Simulation summary

An O atom (bonded to 3 Ga; 2.85 Å from the defect) at interstitial H (charge -1; as a hydroxyl; nearest metals Ga at 2.4 Å, Ga at 2.5 Å, Ga at 2.7 Å, Ga at 3.3 Å and Ga at 3.3 Å) in Ga2O3 (amorphous) was studied in r2SCAN (remark: such values missed their lab check; a learned potential made the glass; metals trap two of the electrons; includes a lasting rearrangement of the glass), where its NQCC C_Q for ¹⁷O equals 6.34 MHz and its quadrupolar asymmetry equals 0.11.
Ca_Al-H_i in alpha-aluminum oxide (space group R-3c) (charge +1, spin 1/2, about C1 symmetry, nucleus: O with 4 Al at 1.86 to 1.99 Å, 2.58 Å from the atom with the most spin) was studied in r²SCAN on HSE06 geometries (remark: in a test radical the isotropic part was over 25% off the all-electron value), where its a_iso(¹⁷O) equals -5.93 MHz and its anisotropic part b of the ¹⁷O hyperfine interaction (A∥ = a_iso + 2b) equals -7.08 MHz.
Within LDA, (Nd, Al) co-substituted perovskite SrTiO3 (1 Nd on Sr sites and 1 Al on Ti sites per 8 formula units) (stress-free P1 structure, one SQS configuration, axes of the pseudocubic cell with a ≤ b ≤ c) (remark: the same calculation in PBEsol on the r2SCAN+rVV10 structure missed its lab check) is found to have an electronic dielectric constant along a of 5.93, an ε∞ along b of 5.98 and an optical permittivity ε∞ along c of 5.99.
Ag_In in cubic indium(III) phosphide (space group F-43m) (spin-polarized, total moment 1 μB at charge state -1 and 0 μB at charge state -2) was studied in HSE06 (remark: such values missed their lab check), where its full width at half maximum of the emission band at 0 K for electron capture at charge -1 equals 0.12 eV and its luminescence band width at 0 K for capture of a hole by the defect with charge -2 equals 0.11 eV.
An O atom (bonded to 1 In, 2 Ga and 1 Zn; 2.57 Å from the defect) at an O vacancy (charge +2; the missing O was bonded to 1 In, 2 Ga and 1 Zn; nearest metals Ga at 1.9 Å, Zn at 2.2 Å, In at 2.3 Å, Ga at 2.4 Å and Ga at 3.5 Å) in a-In–Ga–Zn–O with cation ratio In:Ga:Zn = 1:4:1 was studied in r2SCAN (remark: such values missed their lab check; a learned potential made the glass; includes a lasting rearrangement of the glass), where its NQCC C_Q for ¹⁷O equals -2.93 MHz and its quadrupolar asymmetry equals 0.77.
adsorbed Si2H6 reacting with adsorbed Br to give adsorbed SiH3SiH2 plus adsorbed HBr on the Si-terminated (110) surface of Mo3Si precovered with 7.4 Br per nm² (surface cell area 1.35 nm²) was studied in harmonic transition-state theory on rev-vdW-DF2 (remark: this method missed its lab check on clean surfaces' barriers; the layer rearranges into a higher form than its reference, and a lower one may exist; an adsorbed state may be short-lived; the barrier may be too low, as DFT didn't follow the whole path), where its log10 of the backward rate constant in site⁻¹ s⁻¹ at 300 °C and unit coverages equals 3.0.
The substitutional Mo-Ti pair (both on Cu sites) in copper (space group Fm-3m) (108-site supercell, pair separation 4.41 Å, lattice-site separation 4.37 Å, 2 common host neighbors) was studied in RPBE on rescaled r²SCAN geometries (remark: the same calculation in r2SCAN missed its lab check on indium's pairs in Cu and Ag; the interaction reaches far, so further shells and periodic images may matter), where its binding energy of the complex (positive if association is favoured) equals 0.183 eV.
The band of the antisymmetric deformation of GeH3 bonded to Si (mixed with the antisymmetric deformation of GeH3 bonded to Sn; 2 modes per cell) at the reacting site after the step Ge2H6(g) → GeH3* + GeH3* (at the two atoms of one dimer (bare Si and bare Sn)) on otherwise H-passivated Si(001)-(2×1) surface (cell area 2.4 nm²) was studied in rev-vdW-DF2 (remark: not checked against measurements; the product may have lower forms), where its IR intensity per cell with the field normal to the surface equals 3.1 km/mol.
The reaction La-O + H2O → La-OH + H-O of one molecule with one La-O bond in amorphous phase of La2O3 (one representative bond of length 2.34 Å between the attacked La (bound to 7 O) and the departing O (bound to 4 La, at 96°, 102° and 102° to the bond)) was studied in r²SCAN on r²SCAN+rVV10 geometries (remark: barely checked against measurements; a learned potential made the glass; other bonds change too; probably about 0.2 eV too low, to judge by coupled cluster on molecules; the search is unsure in glasses with a metal; next to no barrier is left with zero-point energy; the attacked bond doesn't fully break), where its ΔE‡ relative to the molecule's lowest minimum beside the bond equals 0.03 eV.
the aqueous oxidation of the Ge-Ge bond of GeH3-GeH3 (a cluster model of germanium) by H2O2 (3 further explicit waters, etchant at 1 mol/L, one-step oxidation) was studied in r²SCAN-D4/SMD//B3LYP-D4 (remark: this method missed its lab check; the change with temperature is unreliable; another saddle is lower in this method; ωB97M-V's barriers for Ge and SiGe are far above those from measured etch rates), where its log10 of the pseudo-first-order Eyring rate constant per bond in s⁻¹ at 80 °C and 1 mol/L etchant equals -8.6.
wurtzite Al0.67Sc0.33N with 8.33% Zn on the cation sublattice and 8.33% O on the anion sublattice (σ = 0, Al28Sc16Zn4N44O4 SQS (one configuration), lowest path found for P reversal of 48 f.u., no constraint on the path) was studied in HSE06 on r²SCAN+rVV10 geometries, where its calculated energy band gap (at the transition state) equals 3.43 eV.
interstitial O near the interface of amorphous Al2O3 on bixbyite In2O3(001) (0.0 Å into the amorphous Al2O3 from interface 2, bonded to 1 Al + 1 In + 1 O at charge +2, bonded to 4 In at charge -2, Fermi level at the VBM of bixbyite In2O3, against O2 molecules) was studied in HSE06 (remark: one site in one model; the defect moves or rebonds away from this site; its depth differs with its charge; not checked against measurements), where its ΔEf, charge state -1 equals 4.40 eV and its ΔEf, charge state -2 equals 6.56 eV.
Within r2SCAN, N_S in 2H-tungsten disulphide (spin-polarized, total moment 1 μB at charge state 0 and 0 μB at charge state -1) (remark: depends on the cell's size) is found to have a configuration coordinate displacement ΔQ for the 0/-1 transition of 0.44 amu^½ Å and a peak atomic displacement for the 0/-1 charge-state pair of 0.03 angstrom.
Within r²SCAN+rVV10 on rescaled r²SCAN geometries, S_i in platinum (space group Fm-3m) (energetically most favorable site, gaseous S2 as the S reservoir) (remark: not checked against measurements; run without spin, though r2SCAN would give the crystal moments; the small cell strains the interstitial, raising its energy) is found to have a solution energy without ZPE correction of 1.81 eV and a solution energy with zero-point vibrational energy (ZPVE) evaluated at the r2SCAN level of 1.87 eV.
Within PBEsol ΔSCF on r²SCAN+rVV10 geometries, an N atom (in C2H5N; bonded to 2 C, and to 3 Ta of the surface) of reacted SiMe2(NMe2)2 (split into C4H12NSi (on Ta), C2H5N (on Ta) and H (on Ta)) on bare Ta(110) (coverage 0.81 per nm²) (remark: its lab check passed, but had no case like this; other products may be lower) is found to have a N 1s core-level binding energy (CLBE, Fermi-level reference, aligned to one measured peak) of 398.80 eV.
Within rev-vdW-DF2, the band of the O-H stretch of OH bonded to Ga (the higher in wavenumber of 2 such; one mode per cell) at the reacting site after the step O-GaMe2* + H2O → O-GaMe(OH)* + CH4 (earlier: GaMe3 binds at O-H and loses Me as CH4) on OH-terminated amorphous InGaZnO4 (6.9 OH nm⁻²) (cell area 1.2 nm²) (remark: one small patch, and a learned potential made the glass; the product may have lower forms) is found to have an average length of the bonds undergoing the stretching vibration of 0.974 angstrom.
An O atom (bonded to 2 Ga and 1 Zn; 2.92 Å from the defect) at an O vacancy (charge 0; the missing O was bonded to 3 Ga; nearest metals Ga at 1.6 Å, Ga at 1.7 Å, Ga at 2.4 Å, Zn at 3.0 Å and Zn at 3.4 Å) in amorphous Ga-Zn oxide (Ga:Zn = 1:1) was studied in r2SCAN (remark: such values missed their lab check; a learned potential made the glass; the sign means little, as η is near 1), where its NQCC C_Q for ¹⁷O equals -5.16 MHz and its quadrupolar asymmetry equals 0.97.
Within HISS, v_C-H_i in 4H-silicon carbide (at the h site of C, total magnetic moment 1 μ_B for q = +2 and 0 μ_B for q = +1, metastable configuration for q = +1) (remark: one charge is never the lowest (negative U)) is found to have a configuration coordinate displacement ΔQ for the +2/+1 transition of 1.86 amu^½ Å and a peak atomic displacement for the +2/+1 charge-state pair of 0.18 angstrom.
An O atom (bonded to 2 In and 1 Ga; 3.47 Å from the defect) at an O vacancy holding one H (charge +1; as H on metal; the missing O was bonded to 1 In, 1 Ga and 1 Zn; nearest metals Ga at 1.7 Å, In at 2.3 Å, Zn at 2.4 Å, In at 3.3 Å and Zn at 3.3 Å) in amorphous In-Ga-Zn oxide (In:Ga:Zn = 2:1:2) was studied in HSE06 on r²SCAN geometries (remark: such values missed their lab check; a learned potential made the glass), where its NQCC C_Q for ¹⁷O equals 4.92 MHz.
Within HSE06, tetragonal (P42/nmc) Hf0.5Zr0.5O2 with Pr on 18.8% of the cation sites and compensating vacancies on 4.69% of the O sites (stress-free, one quasi-random Hf13Zr13Pr6O61 cell) (remark: not checked against measurements; the tetragonal cell is distorted, and is tetragonal only on average; nearer to cubic than to tetragonal) is found to have a minimum pseudocubic lattice parameter of 5.175 angstrom, a median of the three pseudocubic lattice parameters of 5.186 angstrom and a longest pseudocubic lattice parameter of 5.206 angstrom.
Within PBE0-D3(BJ)/SMD//B3LYP-D4, the attack by the O atom of aqueous NH2OH on WO3 (modeled by the WO2(OH)-OWO2OH cluster) with rupture of the W–O bond (plus 3 explicit H2O, etchant conc. 1 M, route beginning with attachment of the incoming group to the metal) (remark: this method missed its lab check; the change with temperature is unreliable; the metal has fewer neighbors than in many solids, so may react far more easily than its film; the metal may hold too few waters; ωB97M-V's barriers on metals are below measured ones; forms with a further bridge, which can be much lower, were left out) is found to have a log10 of the pseudo-first-order Eyring rate constant per bond in s⁻¹ at 80 °C and 1 mol/L etchant of 7.0.
A Cl atom (in Cl3Zr; bonded to Zr, and to 2 Zn of the surface) of reacted ZrCl4 (split into Cl3F2Zr (with F2 from the slab, on O and Zn) and Cl (on Zn)) on fluorinated wurtzite ZnO(10-10) with 11.9 F per nm² (adsorbed at a surface density of 0.75 × 10¹⁴ per cm²) was studied in HSE06 ΔSCF on r²SCAN+rVV10 geometries (remark: its lab check passed, but had no case like this; the surface is metastable, as it has a lower form; other products may be lower), where its Cl 2p3/2 core ionization energy (relative to the vacuum level of the surface with no adsorbate, calibrated using one experimental peak) equals 206.01 eV.
The reaction O-AlEt(OH)* + H2O → O-Al(OH)2* + C2H6 (co-reactant's ligand exchange; following O-H* + AlEt3 → O-AlEt2* + C2H6 and then O-AlEt2* + H2O → O-AlEt(OH)* + C2H6; the grafted Al is bonded to one O and one OH of the surface) on α-cristobalite SiO2(101) with a single-silanol surface concentration of 4.9 × 10¹⁴ cm⁻² (1.63 nm² supercell) was studied in r²SCAN+rVV10 (remark: includes a rearrangement of the surface), where its ΔZPE_ads (pre-reaction state) equals 0.12 eV.
the reaction SiH3CH3* → CH3* + SiH3* on Si-terminated PtSi(011) (axes b < a < c) precovered with 17.7 Pt per nm² (surface cell area 1.58 nm²) was studied in r²SCAN+rVV10//rev-vdW-DF2 (remark: not checked against measurements; an adsorbed state may be short-lived; it may split as it lands; a bond is so stretched that an adsorbate may be little more than its pieces), where its ΔE_rxn (species adsorbed separately) equals -1.42 eV.
One H2O molecule in hydrogenated amorphous silicon carbonitride (SiCN:H) with 21% H (modelled as Si46N32C26H28) (at one cell's bottleneck, in a ring of 10 Si, 6 C and 4 N atoms, centred 1.71 Å from the nearest atom of the undisturbed glass, closest contact H to H 1.60 Å) was studied in PBE0-D3(BJ) on r²SCAN+rVV10 geometries (remark: not checked against measurements; the glass is a bond-switching model; for the intact gas, which may also react with the glass), where its percolation barrier for permeation through the glass, measured from the free gas equals -0.06 eV and its diffusion activation energy ED (maximum along the most favourable pathway through the glass, measured from the most stable site) equals 1.15 eV.
an O vacancy with added H near the interface of HfO2 on Ge(001) (0.4 Å into the amorphous HfO2 from interface 1, the upper (001) face of Ge against HfO2) was studied in HISS (remark: one site in one model; includes a wider rearrangement of the stack; the carrier is trapped on other atoms nearby; the passivant doesn't stay bonded at the defect; not checked against measurements), where its hydrogen binding energy (positive when bound, relative to the free atom) for a charge-conserving reaction at q = +1 equals 4.24 eV.
Within LAK on r²SCAN geometries, a Ga atom (neighbours O at 1.80, 1.87 and 1.96 Å; nearest metal Ga at 2.86 Å; 4.01 Å from the defect) with the most spin in its sphere at an O vacancy holding one H (charge 0; as H on metal; the missing O was bonded to 2 In and 2 Ga; nearest metals Ga at 1.7 Å, Ga at 2.3 Å, In at 2.4 Å, In at 2.6 Å and Ga at 3.6 Å) in In-Ga-O in the amorphous phase (In:Ga at. ratio 1:2) (remark: not checked against measurements; a learned potential made the glass; it may ionize in a larger cell; the isotropic part lacks core polarization; this form is never the stable one in HSE06) is found to have a Fermi contact term of the ⁶⁹Ga nucleus of 3217 MHz, a smallest-magnitude ⁶⁹Ga A-tensor principal value of 3149 MHz, a principal value of A(⁶⁹Ga) with the second-largest magnitude of 3151 MHz and a principal value of A(⁶⁹Ga) with the largest magnitude of 3352 MHz.
Within r²SCAN+rVV10//rev-vdW-DF2, Ru(acac)3 adsorbed on Ru(10-15) precovered with 4.1 CH3 per nm² (1.69 nm² cell, acac: acetylacetonate) (remark: the same calculation in rev-vdW-DF2 missed its lab check on clean surfaces) is found to have a chemisorption or physisorption energy (negative if bound) of -3.86 eV and an E_ads − E_ads(clean surface), positive if weaker of 2.56 eV.
An ordered monolayer of the sulfonic acid C12H26O3S (R-SO3H → RSO3* + H*, R = dodecyl, H* on a surface anion) on clean rutile GeO2(110) was studied in optB88-vdW on rev-vdW-DF2 geometries (remark: not checked against measurements; sensitive to the slab's thickness; a small difference, which magnifies errors; at one density or more, not every molecule is bonded to the surface), where its differential reaction energy per molecule from 3.74 to 4.20 molecules/nm² (negative = favorable) equals -1.1 eV.
0.781 at.% Zn-substituted Ge (Fd-3m, impurity density 3.4×10²⁰ cm⁻³) (periodic arrangement of neutral dopant atoms, undoped bulk r2SCAN cell dimensions, without spin-orbit coupling, E_CBM evaluated at L) was studied in TASK on r²SCAN geometries (remark: the same calculation in HSE06 missed its lab check), where its ΔEBM (pristine host, rigid-band model, equal hole density) equals 0.671 eV, its optical effective mass m*_opt (undoped host, rigid bands, same hole concentration) equals 0.267 m₀ and its rigid-band unscreened plasma energy of the pristine host at equal hole density equals 1.88 eV.
The reaction BaI* + F* + HI(g) → BaI2* + HF(g) at a top Ba atom (originally bonded to 7 F) on (111)-oriented BaF2 surface (1.48 nm² surface cell) was studied in ωB97M-V//r²SCAN+rVV10 (remark: not checked against measurements; a state may be metastable), where its reaction energy ΔE for taking up the ligand equals -0.24 eV.
Within LAK on r²SCAN geometries, a Zn atom (bonded to 4 O; 3.59 Å from the defect) at an O vacancy holding one H (charge -1; as H on metal; the missing O was bonded to 2 In and 1 Ga; nearest metals In at 1.6 Å, In at 2.1 Å, Ga at 2.4 Å, Zn at 3.6 Å and In at 3.9 Å) in a-In–Ga–Zn–O with cation ratio In:Ga:Zn = 10:1:1 (remark: such values missed their lab check; a learned potential made the glass; it may ionize in a larger cell; metals trap two of the electrons, and in HSE06 such forms are almost never as stable as charge +1) is found to have a ⁶⁷Zn NQCC (C_Q) of -26.5 MHz.